First-principles data

* BN (space group Fmm2): LDA energy relative to the P63/mmc structure 0.17 meV/atom